compound & space group & functional & volume [Å³ per atom] \\
\hline
2H-VSe2 & P63/mmc, no. 194 & optB86b-vdW & 20.1 \\